At the rev-vdW-DF2 level, CN on Al3Sc(111) with mixed Al/Sc termination (1.16 nm² cell) (remark: the surface itself rearranges; may be far too high, as forms that rebuild the surface were set aside) shows a work function at a coverage of 6.9 per nm² of 4.89 eV, a work function at a coverage of 7.7 per nm² of 5.10 eV and a work function at a coverage of 8.6 per nm² of 5.32 eV.
According to r2SCAN, the Cl_O defect in a-In-Zn-O (In/Zn = 1/3) (at an O site originally bonded to Zn at 1.97 Å, Zn at 1.99 Å, Zn at 2.06 Å, In at 2.22 Å) (remark: a learned potential made the glass; not checked against measurements; one site in one model; in a larger cell the conduction band may take its electrons) has a trap depth Ec − Et (-/+) of -1.65 eV.
At the rev-vdW-DF2 level, Cl adatom overlayer on Rh(211) (1.07 nm² cell) (remark: the surface itself rearranges) shows a work function at a coverage of 11.2 per nm² of 6.29 eV, a Bader net charge per adsorbed species (mean) at 11.2/nm² of -0.32 e, a work function at a coverage of 12.2 per nm² of 6.69 eV, a Bader net charge per adsorbed species (mean) at 12.2/nm² of -0.31 e, a work function at a coverage of 13.1 per nm² of 6.22 eV and a Bader net charge per adsorbed species (mean) at 13.1/nm² of -0.31 e.
At the ωB97X-D3(BJ) level, gaseous BBr2⁺ (singlet, cation of: boron dibromide) shows a net Hirshfeld charge on the B atom of 0.32 e and a partial charge per Br atom (Hirshfeld) of 0.34 e.
At the RPBE level, Mo substituting for Si at the coincidence interface of tetragonal MoSi2(110) with N-terminated wurtzite AlN(000-1) (one antisite atom per 0.71 nm², matched at 4:9 surface cells, rotated by 0.1°, AlN strained by -2.8% and -3.1%) (remark: not checked against measurements; an idealized interface, with no sites tried inside the AlN) shows a solute segregation energy to the energetically preferred site from a substitutional site in bulk MoSi2 (negative if bound) of -3.38 eV.
According to PBE0-D3(BJ)//ωB97X-D3(BJ), the MoO2⁻ + Cl dissociation channel of electron attachment to an isolated MoO2Cl molecule (remark: not checked against measurements) has an Eth (thermochemical, 0 K) of 2.47 eV.
At the HSE06 level, monoclinic (P21/c) ZrO2 with Gd on 12.5% and Ti on 6.25% of cation sites and compensating vacancies on 3.12% of O sites (stress-free, one quasi-random Zr26Gd4Ti2O62 cell) shows a mean static k value at fixed strain of 20.4, a smallest principal component of the clamped static dielectric tensor of 17.1, an intermediate principal static κ at fixed strain of 21.2 and a largest principal static relative permittivity ε^S of 22.7.
According to scalar-relativistic ωB97M-V, the arsenic–mercury neutral-atom pair in isolation (lowest electronic state found, spin-unrestricted) (remark: unlike r2SCAN's) has a net number of unpaired spins at a separation of 0.35 Å of 3 and a net number of unpaired spins at a separation of 2.2 Å of 1.
At the LAK on r²SCAN geometries level, an O atom (bonded to 3 Ga; 3.43 Å from the defect) at interstitial H (charge +1; as a hydroxyl; nearest metals Ga at 2.3 Å, Ga at 2.6 Å, Ga at 2.7 Å, Ga at 2.8 Å and Ga at 2.9 Å) in amorphous Ga2O3 (remark: such values missed their lab check; a learned potential made the glass; includes a lasting rearrangement of the glass) shows a nuclear quadrupole coupling constant C_Q of ¹⁷O of 5.30 MHz.
According to r²SCAN+rVV10, monoclinic Hf0.5Zr0.5O2, space group P21/c (clamped to the polar phase's (011) plane at -3% biaxial strain, in its own lowest orientation, one quasi-random Hf16Zr16O64 cell) has an ECN(Hf) of 6.6, a mean bond distance of Hf to its bonded neighbours of 2.125 Å, an ECN(Zr) of 6.6, a mean bond distance of Zr to its bonded neighbours of 2.136 Å, an ECN(O) of 3.4 and a mean bond distance of O to its bonded neighbours of 2.133 Å.
According to HISS, an O vacancy with added 2 F near the interface of amorphous HfO2 on amorphous In3GaZn2O8 (0.1 Å into the amorphous HfO2 from interface 1) (remark: one site in one model; a lower structure may be missing; not checked against measurements) has a −ΔE for the capture of 2 free F atoms, EF at the VBM of a-In3GaZn2O8 of 4.25 eV, an Eb relative to 2 free F atoms (positive if bound), EF at midgap of a-In3GaZn2O8 of 6.58 eV and a total detachment energy of 2 F to free atoms, Fermi level at the conduction band edge of amorphous In3GaZn2O8 of 9.77 eV.
According to CCSD(T)//ωB97X-D3(BJ), the appearance of Mg⁺ from gas-phase MgI under electron impact (co-products: I + 2 e⁻) (remark: not checked against measurements) has an Eth (thermochemical, 0 K) of 9.47 eV.
According to ωB97X-D3(BJ), gaseous SnH2(iPr) (name: dihydrido(isopropyl)tin) has a zero-point energy EZP of 2.885 eV.
At the r²SCAN+rVV10 level, an unsupported (100) nanosheet comprising 6 cationic layers of orthorhombic Pca21-HfO2 (polar axis c, with 1 × (O replaced by NH) on each face per 25 Å² cell) (remark: not checked against measurements) shows an eff. coordination no., cation layer 1 from the surface, avg. of both faces of 4.9, an eff. coordination no., cation layer 2 from the surface, avg. of both faces of 6.4 and an eff. coordination no., cation layer 3 from the surface, avg. of both faces of 6.6.
According to PBEsol + Boltzmann transport with a constant mean free path, rhombohedral Nb6Zn7 intermetallic in No. 166 (r2SCAN structure) (remark: the same calculation in r2SCAN missed its lab check) has an ordinary Hall coefficient R0 at 295 K in a weak field parallel to a (negative for electron-like carriers) of 5.48 ×10⁻¹⁰ m³/C, a weak-field ordinary Hall constant at 295 K for a c-axis field (positive if hole-like) of -21.5 ×10⁻¹⁰ m³/C and a direction-averaged initial slope dρ_H/dB of the ordinary Hall resistivity at 295 K (negative if electron-like) of -3.50 ×10⁻¹⁰ m³/C.
At the PBEsol level, monoclinic (P21/c) Hf0.5Zr0.5O2 with Ce on 6.25% of the cation sites (clamped to the polar phase's (111) plane at +3% biaxial strain, in its own lowest orientation, one quasi-random Hf15Zr15Ce2O64 cell) (remark: not checked against measurements) shows a calculated electronic band gap (counting any defect levels) of 2.27 eV.
According to PBEsol + transition-state theory with r²SCAN vibrations, orthorhombic ZrAl intermetallic in No. 63 (stoichiometric crystal) (remark: the same calculation in r2SCAN missed its lab check on diffusion in compounds; a lower path may exist) has a -d ln D/d(1/kBT) at 300 °C, D being the net-transport (not tracer) diffusivity of Al along b of 4.04 eV, a log₁₀(Db / cm² s⁻¹) for net Al transport at 100 °C (non-tracer) of -53.9, a log₁₀(Db / cm² s⁻¹) for net Al transport at 300 °C (non-tracer) of -34.8 and a log₁₀(Db / cm² s⁻¹) for net Al transport at 400 °C (non-tracer) of -29.6.
At the r2SCAN level, Zn substituting for Al at the Σ3 (112)[1-10] symmetric tilt grain boundary in NiAl with the CsCl structure (substituting on the most compressed Al site, one solute atom per 0.80 nm²) (remark: not checked against measurements) shows an impurity segregation energy with respect to a substitutional lattice site in bulk NiAl (negative if bound) of 0.01 eV.
At the r²SCAN+rVV10 level, titanium-doped ZrO2, antipolar orthorhombic phase (Pbca), dopant concentration 25% of cation sites (stress-free, one quasi-random Zr24Ti8O64 cell) shows an ECN(Ti) of 6.4, a mean bond distance of Ti to its bonded neighbours of 2.037 Å, an ECN(Zr) of 6.8, a mean bond distance of Zr to its bonded neighbours of 2.138 Å, an ECN(O) of 3.4 and a mean bond distance of O to its bonded neighbours of 2.105 Å.
According to PBE0-D3(BJ), gaseous ZrF4(NHMe2) has a dipole moment of 5.42 D, an E_HOMO of -8.87 eV, a calculated HOMO-LUMO energy gap of 8.27 eV, a zero point energy of 272.9 kJ/mol, a standard molar entropy at 298 K of 440 J/(mol K) and a harmonic wavenumber of the strongest infrared band of 643 cm-1.
At the r2SCAN level, the H interstitial adjacent to B replacing Si in low quartz (SiO2) (in its lowest form at each charge) (remark: not checked against measurements) shows an algebraically smallest eigenvalue of Pij, the elastic dipole tensor, in the 0 charge state (positive if the crystal expands) of -3.5 eV, a median of the three elastic dipole tensor eigenvalues for the defect with charge 0 (positive when the crystal tends to expand) of -2.7 eV and a largest principal value of the elastic dipole tensor in charge state 0 (positive for lattice expansion) of 2.9 eV.
At the PBE0-D3(BJ)/SMD//B3LYP-D4 level, the aqueous cleavage of the Si-O bond of Si(CH2NH2)(OH)2-OSiH3 (a cluster model of a low-k film or a silane's monolayer) by OH⁻ (3 further explicit waters, etchant at 1 mol/L, associative path) (remark: this method missed its lab check) shows a largest free energy barrier at 25 °C measured from the reactants or any preceding minimum of 64.4 kJ/mol and a log10(k_Eyring/s⁻¹) per bond at 25 °C with 1 mol/L etchant of 1.5.
At the ωB97M-V//r²SCAN+rVV10 level, H2S adsorbed on bare anatase TiO2(001) (coverage 0.78 per nm², intact) (remark: not checked against measurements; the real surface's reconstruction is left out; at best metastable, as a reacted form is lower in r2SCAN+rVV10; a bond of the surface opens) shows an electronic adsorption energy ΔE_ads, exothermic negative of -0.86 eV.
According to r²SCAN+rVV10, an unsupported 6-cation-layer Hf0.5Zr0.5O2 (001) slab cleaved from the tetragonal P42/nmc phase (indexed on a 3.6 × 3.6 × 5.2 Å cell, Hf and Zr in alternate planes, with 2 NH3 taken up on each face per 26 Å² cell) (remark: not checked against measurements; it may have no barrier to the lower form; only metastable) has a surface stress f along the 5.06 Å cell axis (f > 0 for tension) of -0.46 N/m, a tension-positive surface stress at right angles to the cell's 5.06 Å side of -0.55 N/m and a magnitude of the surface shear stress along the 5.06 Å cell edge of 4.31 N/m.
According to ωB97X-D3(BJ), gaseous NH2Cl⁻ (doublet, in loosely held pieces, anion of: chloroamine) has a net Hirshfeld charge on the N atom of -0.31 e, a lowest H Hirshfeld atomic charge of 0.07 e, a most positive Hirshfeld charge on a single H atom of 0.09 e, a net Hirshfeld charge on the Cl atom of -0.85 e, a Hirshfeld spin population on the N atom of 0.91 and an unpaired spin population on each hydrogen from Hirshfeld analysis of 0.05.
According to RPBE//rev-vdW-DF2, the reaction CoO(iPr-amd)* → Co(iPr-amd)* + O* on Co(0001) (iPr-amd: N,N'-diisopropylacetamidinate) (remark: this method puts whole depositions too far uphill) has a reaction energy E_rxn, non-interacting separate adsorbates of 0.15 eV.
At the harmonic transition-state theory on rev-vdW-DF2 level, scission of OSiO* into SiO* and O* on the (011) face of PtSi terminated by Si (axes b < a < c) (remark: this method missed its lab check on barriers; the surface itself rearranges) shows a log10 of the reverse rate coefficient in s⁻¹ per surface site at 300 °C, for unit coverages of the reacting species of 11.1.
At the ωB97M-V//r²SCAN+rVV10 level, acetic acid adsorbed on hydroxylated bixbyite In2O3(111), with 3.4 bridging OH per nm² (coverage 0.56 per nm², intact) (remark: not checked against measurements; at best metastable, as a reacted form is lower in r2SCAN+rVV10) shows an electronic adsorption energy ΔE_ads, exothermic negative of -1.15 eV.
At the r2SCAN level, an extra C atom in amorphous Ti42Si8N50 (in one cell, at the highest saddle of the easiest endless path, with nearby atoms N 1.33, Ti 2.09, Ti 2.15, Ti 2.22 Å away, without zero-point energy) (remark: not checked against measurements; a site's energy may be too low, if the glass itself settled; for H in metallic glasses such barriers are mostly above the measured ones; a learned potential made the glass) shows a diffusion activation energy of 2.92 eV.
At the rev-vdW-DF2 on r²SCAN+rVV10 geometries level, the reaction Si-H + H2O → Si-OH + H2 of one molecule with one Si-H bond in amorphous hydrogenated silicon nitride (SiN:H) with 20 atomic percent hydrogen (simulation cell Si44N62H26) (at one 1.48 Å bond picked as typical, with the attacked Si bonded to H at 1.48, N at 1.74, N at 1.75 and N at 1.78 Å, and the leaving H to 1 Si) (remark: barely checked against measurements; the glass is a bond-switching model; probably about 0.2 eV too low, to judge by coupled cluster on molecules) shows a barrier height ΔE‡ relative to the infinitely separated molecule and glass of 1.47 eV and an E_act with respect to the molecule's most favorable state next to the bond of 2.12 eV.
At the scalar-relativistic CCSD(T) level, the silicon–cadmium neutral-atom pair in isolation (lowest electronic state found, relative to the separate atoms) (remark: not checked against measurements) shows an E_int at R = 0.2 Å of 11879.9 eV, an E_int at R = 0.25 Å of 7305.8 eV, an E_int at R = 0.3 Å of 4847.5 eV, an E_int at R = 0.35 Å of 3377.2 eV, an E_int at R = 0.4 Å of 2379.4 eV and an E_int at R = 0.45 Å of 1705.6 eV.
At the PBEsol level, Mg-substituted wurtzite ZnO (50% cation-site substitution) (stress-free, one quasi-random Zn24Mg24O48 cell) (remark: not checked against measurements) shows a static dielectric constant perpendicular to c at fixed strain of 7.29 and a static dielectric tensor component ε33 at fixed strain of 8.43.